Simulation summary

## β-SiC, Na_{Si} center, neutral charge state, spin magnetic moment 3 μB
PBEsol (partly with r²SCAN force constants) + T-matrix and Boltzmann transport results
remark: the same calculation in r2SCAN missed its lab check; leaves out scattering by the defect's spin or reorientation; may not be converged in the phonon mesh; the change in the bonds probably reaches beyond the atoms calculated; from a small supercell, whose images affect the defect strongly
κL at 300 K with 1 × 10¹⁷ defects/cm³: 480 W/m-K
κL at 300 K with 1 × 10¹⁸ defects/cm³: 461 W/m-K
lattice heat conductivity for 1 × 10¹⁹ defects per cubic centimeter at 300 K: 372 W/m-K
lattice thermal conductivity at 300 K for a defect concentration of 1 × 10²⁰ cm⁻³: 202 W/m-K